DFT results

- Li2GeO3 (C2/m), neutral O vacancy defect (v_O), O-rich: r2SCANh ΔEf 5.41 eV
- Ti3W2Si3 (P63/mcm), interstitial N (N_i): r²SCAN binding energy Eb of one inserted N atom 4.01 eV, partial atomic volume of a single added N atom -1.8 Å³, M_tot(host cell + one N atom) − M_tot(host cell) 0.00 μB
- Ca2BiI (R-3m): r2SCAN+rVV10 E_f -1.36 eV per atom
- (0001) Nb9As4S8 surface (P-62m): r²SCAN E_surf 0.27 J/m²
- Ti4WC4N (Cmcm), single copper impurity atom: r²SCAN solution energy of Cu relative to its pure element 3.39 eV, solution enthalpy ΔH_sol of Cu at the solid solubility limit 3.39 eV, misfit volume of Cu 1.2 Å³, excess of the dissolution enthalpy at saturation over its element-referenced value 0.00 eV
- thortveitite-type Cd2V2O7: r²SCAN magnetization M 0.00 μ_B/atom
- chalcopyrite MgSiP2 (I-42d), Li on Mg's site: the study of a defect (r2SCAN, against HSE06's band edges, with one trapped carrier's self-interaction removed) E_f(defect) at EF = (EV + EC)/2 for the most favorable chemical potentials 0.63 eV
- Ra2Ga2Se5 (Pbca): r2SCAN+rVV10 crystal density 6.02 g/cc, decomposition energy (negative if stable) 6 meV per atom, cohesion energy 4.02 eV per atom
- Mn3Ga4 (C2/m): r²SCAN (remark: the magnetic order is undecided) maximum local magnetic moment 3.47 μB, Js 0.00 T, absolute DOS spin polarization at EF 0.00 %
- Nb2O5 (I4/m): r²SCAN magnetization M 0.00 μ_B/atom
- Bi2Mg16Cd7Te23 (P1): HSEsol E_f -0.78 eV per atom
- Zr6Ni7Sn6 (P3m1): r²SCAN cell volume per atom 18.3 Å3/atom
- Li4Sc3Zr7Ir8Cu3Sn6Sb4 (Cm): r²SCAN decomposition energy (negative if stable) 37 meV per atom, cohesion energy 5.31 eV per atom
- (001) Ho21Ga40Sb2 surface (P-1): r²SCAN r2SCAN-calculated hydrogen adsorption energy ΔE_H -0.37 eV
- NaLiNb2Te4 (Pnnm): r2SCAN+rVV10 calculated energy gap 0.64 eV
- (1-10) Ag2CuPO4 surface (P1): r²SCAN E_surf 0.52 J/m²
- (110) ZnCN2 surface (I-42d): r²SCAN E_surf 0.42 J/m²
- KMg3AsTe2 (P63/mmc): HSE06 calculated minimum direct band gap 2.59 eV
- Fe14AlSi (P4/mmm): r²SCAN shear modulus G 69 GPa, Young's modulus of elasticity 182 GPa
- (001) VRu3 surface (P21/m): r²SCAN E_vac − EF 4.68 eV
- CuHgBeAlTe4 (I-4): r2SCAN+rVV10 E_f -0.35 eV per atom
- V7Te (Im-3m): r2SCAN, for its lowest face surface energy 1.28 J/m², workfunction ϕ 3.78 eV
- (331) Ba6RuSn2 surface (Fm-3m): r2SCAN+rVV10 E_surf 0.53 J/m²
- V6TcRu (I4/mmm): r²SCAN E_f -0.33 eV per atom